When Ti4Ir7Ge6 (space group Im-3m) is calculated with r2SCAN (remark: doubtful: the average over energy may be far from the value at the Fermi level itself, and can even change the other way), the density of states within about 0.4 eV of the Fermi level is 0.717 states/eV per atom.

We ran r2SCAN on the W_Mo defect in Mo2 N3 Zr1 (space group P6₃/mcm) (1 out of 12) and found that its density of states within about 0.4 eV of the Fermi level is 0.448 states/eV per atom.

We ran MS-PBEl on Ba4 Ga1 (space group I4/m) and found that its density of states within about 0.4 eV of the Fermi level is 1.002 states/eV per atom.

We ran PBEsol on Si substituting for Al in Heusler TiCo2Al (space group Fm-3m) (1 in 8) and found that its density of states within about 0.4 eV of the Fermi level is 0.575 states/eV per atom, its spin polarisation near the Fermi level is 36.96 %, its net spin moment of the cell is 8.792 μB and its largest spin moment on one atom is 0.648 μB.

We ran HSE06 on Al4 Co1 Ti1 (space group Amm2) and found that its density of states within about 0.4 eV of the Fermi level is 0.397 states/eV per atom.

When the Cd_Al defect in Al1 Ga4 Pd1 (space group I4/mcm) (25% Cd substitution) is calculated with HISS (remark: doubtful), the density of states within about 0.4 eV of the Fermi level is 0.234 states/eV per atom.

When Ni1 Si5 Zr6 (space group Amm2) (intermediate pair) is calculated with HISS, the density of states within about 0.4 eV of the Fermi level is 0.423 states/eV per atom.

When the V_Fe⁰ defect in Eu1 Fe2 P2 (space group I4/mmm) (25-atom host supercell) is calculated with PBEsol, the density of states within about 0.4 eV of the Fermi level is 1.443 states/eV per atom, the spin polarisation near the Fermi level is 60.59 %, the net spin moment of the cell is 33.94 μB and the largest spin moment on one atom is 6.647 μB.

We ran r2SCAN on Cd substituting for Ir (12-fold site) in Ir3Si (space group I4/mcm) (16.7% Cd) and found that its density of states within about 0.4 eV of the Fermi level is 0.470 states/eV per atom.

We ran r²SCAN+SOC on the Pt_Pd defect (15-fold site) in Pd4 V3 (space group Cmmm) (1 out of 16) and found that its density of states within about 0.4 eV of the Fermi level is 0.854 states/eV per atom.

When Sc6C2Bi3 (space group I4/mmm) is calculated with HSE12s, the density of states within about 0.4 eV of the Fermi level is 0.292 states/eV per atom.

We ran r2SCAN on Ba3 Pb1 Sn3 Zn2 (space group Cm) and found that its density of states within about 0.4 eV of the Fermi level is 0.286 states/eV per atom and its energy of mixing from Ba3Zn2Sn4 and Ba3Zn2Pb4 in the C2/m structure is 6.308 meV/atom.